Computed values

SevenNet-0+D3(BJ) (machine-learned potential) run on TiSi₃O₈ [R3̄m], ordered R3̄m structure with 38% unlike-atom pairs finished: E − E(R3m order, 50% unlike pairs) = 3.601 meV/atom